DFT results

formula & system & theory & remark & initial-state O 1s binding-energy shift (relative to its element's mean in the defect-free film) [eV] & initial-state O 1s binding-energy shift (relative to the same atom without the defect) [eV] \\
\hline
amorphous In$_2$O$_3$ & O atom (of a hydroxyl; neighbours In at 2.23 Å (which has 5 O), In at 2.27 Å (6 O), In at 2.42 Å (6 O); H at 0.993 Å; 0.99 Å from the defect) at interstitial H (charge -1; as a hydroxyl; nearest metals In at 2.6 Å, In at 2.7 Å, In at 2.7 Å, In at 2.8 Å and In at 2.9 Å) & DFT-r2SCAN & not checked against measurements; a learned potential made the glass; it may ionize in a larger cell; metals trap two of the electrons, and in HSE06 such forms are almost never as stable as charge +1; includes a lasting rearrangement of the glass; without the cell's charged background, about 0.2 eV higher per unit of positive charge; with the core hole its sign may differ & 0.14 & -0.15 \\
amorphous Ga-Zn oxide (Ga:Zn = 1:1) & O atom (bonded to 1 Ga and 3 Zn; 3.60 Å from the defect) at an O vacancy holding two H (charge +2; as one H on metal and a hydroxyl; the missing O was bonded to 2 Ga and 1 Zn; nearest metals Zn at 1.7 Å, Ga at 1.8 Å, Ga at 3.0 Å, Ga at 3.1 Å and Ga at 3.6 Å) & DFT-r2SCAN & not checked against measurements; a learned potential made the glass; includes a lasting rearrangement of the glass; without the cell's charged background, about 0.2 eV higher per unit of positive charge; with the core hole its sign may differ & 1.04 & 0.44 \\
melt-quenched amorphous InGaZnO$_4$ (quench rate 3 K/ps) & O atom (neighbours Ga at 1.90 Å (which has 4 O), Zn at 1.96 Å (4 O), Ga at 1.97 Å (4 O), Zn at 2.12 Å (5 O); 3.67 Å from the defect) at interstitial H (charge -1; as H on metal; nearest metals Zn at 1.6 Å, Ga at 1.7 Å, Zn at 3.0 Å, Ga at 3.2 Å and In at 3.3 Å) & DFT-r2SCAN & not checked against measurements; a learned potential made the glass; usually not the lowest form at this charge; without the cell's charged background, about 0.2 eV higher per unit of positive charge; with the core hole its sign may differ & 0.08 & -0.60 \\
amorphous In-Ga-O with In:Ga = 1:5 & O atom (bonded to 3 Ga; 3.89 Å from the defect) at an O vacancy (charge +2; the missing O was bonded to 3 Ga; nearest metals Ga at 1.9 Å, Ga at 2.2 Å, Ga at 2.8 Å, Ga at 3.0 Å and Ga at 3.3 Å) & DFT-r2SCAN & not checked against measurements; a learned potential made the glass; includes a lasting rearrangement of the glass; without the cell's charged background, about 0.2 eV higher per unit of positive charge; with the core hole its sign may differ & -0.31 & -0.72 \\
amorphous In-Ga-O with In:Ga = 2:1 & O atom (bonded to 4 In; 2.90 Å from the defect) at interstitial H (charge +1; as a hydroxyl; nearest metals In at 2.5 Å, In at 2.7 Å, In at 2.7 Å, In at 2.8 Å and In at 2.9 Å) & DFT-r2SCAN & not checked against measurements; a learned potential made the glass; without the cell's charged background, about 0.2 eV higher per unit of positive charge; with the core hole its sign may differ & -0.01 & 0.13 \\
amorphous In-Ga-O with In:Ga = 1:2 & O atom (bonded to 1 In and 2 Ga; 2.59 Å from the defect) at an O vacancy with one H 3.6 Å away (charge -1; as H on metal; the missing O was bonded to 1 In and 2 Ga; the metals nearest to the vacant site are In at 1.5 Å, Ga at 1.7 Å, In at 2.5 Å, Ga at 3.0 Å and Ga at 3.3 Å) & DFT-r2SCAN & not checked against measurements; a learned potential made the glass; metals trap two of the electrons, and in HSE06 such forms are almost never as stable as charge +1; without the cell's charged background, about 0.2 eV higher per unit of positive charge; with the core hole its sign may differ & -0.53 & -0.04 \\
In-Ga-Zn oxide (amorphous, 3:2:1 metal atomic ratio) & O atom (bonded to 3 In; 3.69 Å from the defect) at an O vacancy holding one H (charge +1; as H on metal; the missing O was bonded to 2 In, 1 Ga and 1 Zn; nearest metals Ga at 1.9 Å, Zn at 2.1 Å, In at 2.3 Å, In at 2.7 Å and In at 3.2 Å) & DFT-r2SCAN & not checked against measurements; a learned potential made the glass; without the cell's charged background, about 0.2 eV higher per unit of positive charge; with the core hole its sign may differ & 0.03 & 0.09 \\
In-Ga-Zn oxide (amorphous, 3:1:1 metal atomic ratio) & O atom (bonded to 3 In and 1 Zn; 2.66 Å from the defect) at an O vacancy holding one H (charge +1; as H on metal; the missing O was bonded to 4 In; nearest metals In at 2.1 Å, In at 2.3 Å, In at 2.3 Å, In at 2.5 Å and In at 3.1 Å) & DFT-r2SCAN & not checked against measurements; a learned potential made the glass; without the cell's charged background, about 0.2 eV higher per unit of positive charge; with the core hole its sign may differ & -0.20 & -0.06 \\
amorphous Ga$_2$O$_3$ & O atom (bonded to 3 Ga; 2.74 Å from the defect) at an O vacancy holding one H (charge +1; as H on metal; the missing O was bonded to 3 Ga; nearest metals Ga at 1.7 Å, Ga at 1.9 Å, Ga at 2.8 Å, Ga at 2.9 Å and Ga at 3.2 Å) & DFT-r2SCAN & not checked against measurements; a learned potential made the glass; without the cell's charged background, about 0.2 eV higher per unit of positive charge; with the core hole its sign may differ & -0.50 & 0.17 \\
In-Ga-Zn oxide (amorphous, 3:1:2 metal atomic ratio) & O atom (bonded to 3 In and 1 Zn; 3.78 Å from the defect) at an O vacancy (charge 0; the missing O was bonded to 3 In and 1 Ga; nearest metals In at 1.9 Å, In at 2.1 Å, In at 2.3 Å, Ga at 2.9 Å and Zn at 3.3 Å) & DFT-r2SCAN & not checked against measurements; a learned potential made the glass; with the core hole its sign may differ & -0.44 & -0.24 \\
In-Ga-Zn oxide (amorphous, 10:1:1 metal atomic ratio) & O atom (bonded to 2 In and 1 Zn; 3.71 Å from the defect) at an O vacancy (charge +2; the missing O was bonded to 4 In; nearest metals In at 2.0 Å, In at 2.2 Å, In at 2.3 Å, In at 2.3 Å and Ga at 3.4 Å) & DFT-r2SCAN & not checked against measurements; a learned potential made the glass; without the cell's charged background, about 0.2 eV higher per unit of positive charge; with the core hole its sign may differ & -0.30 & 0.12 \\
amorphous Ga-Zn-O with Ga:Zn = 2:1 & O atom (bonded to 2 Ga and 1 Zn; 3.82 Å from the defect) at an O vacancy with two H 3.4 and 5.8 Å away (charge +2; as one H on metal and a hydroxyl; the missing O was bonded to 2 Ga and 1 Zn; the metals nearest to the vacant site are Ga at 1.7 Å, Ga at 2.0 Å, Zn at 2.2 Å, Ga at 3.3 Å and Zn at 3.4 Å) & DFT-r2SCAN & not checked against measurements; a learned potential made the glass; includes a lasting rearrangement of the glass; without the cell's charged background, about 0.2 eV higher per unit of positive charge; with the core hole its sign may differ & 0.17 & 0.68 \\
amorphous In-Zn-O with In:Zn = 1:3 & O atom (bonded to 2 In and 1 Zn; 3.44 Å from the defect) at an O vacancy (charge 0; the missing O was bonded to 2 In and 1 Zn; nearest metals Zn at 1.2 Å, In at 1.9 Å, In at 2.1 Å, Zn at 3.2 Å and Zn at 3.4 Å) & DFT-r2SCAN & not checked against measurements; a learned potential made the glass; with the core hole its sign may differ & -0.20 & 0.08 \\
amorphous Ga-Zn-O with Ga:Zn = 1:5 & O atom (neighbours Ga at 1.81 Å (which has 4 O), Zn at 1.95 Å (4 O), Zn at 1.95 Å (4 O); 3.18 Å from the defect) at an O vacancy holding one H (charge +1; as H on metal; the missing O was bonded to 1 Ga and 3 Zn; nearest metals Zn at 1.7 Å, Zn at 2.1 Å, Zn at 2.2 Å, Ga at 3.0 Å and Zn at 3.4 Å) & DFT-r2SCAN & not checked against measurements; a learned potential made the glass; without the cell's charged background, about 0.2 eV higher per unit of positive charge; with the core hole its sign may differ & -0.44 & -0.78 \\
amorphous In-Ga-Zn oxide (In:Ga:Zn = 1:1:2) & O atom (bonded to 1 In and 3 Zn; 2.95 Å from the defect) at interstitial H (charge -1; as H on metal; nearest metals Zn at 1.8 Å, Zn at 1.8 Å, Zn at 2.5 Å, Zn at 2.7 Å and In at 3.0 Å) & DFT-r2SCAN & not checked against measurements; a learned potential made the glass; usually not the lowest form at this charge; without the cell's charged background, about 0.2 eV higher per unit of positive charge; with the core hole its sign may differ & 0.12 & -0.04 \\
In-Ga-Zn oxide (amorphous, 1:3:6 metal atomic ratio) & O atom (bonded to 2 Ga and 1 Zn; 3.86 Å from the defect) at interstitial H (charge -1; as a hydroxyl; nearest metals Zn at 2.4 Å, In at 2.6 Å, Ga at 2.6 Å, Ga at 2.6 Å and Zn at 2.7 Å) & DFT-r2SCAN & not checked against measurements; a learned potential made the glass; metals trap two of the electrons, and in HSE06 such forms are almost never as stable as charge +1; without the cell's charged background, about 0.2 eV higher per unit of positive charge; with the core hole its sign may differ & 0.30 & -0.10 \\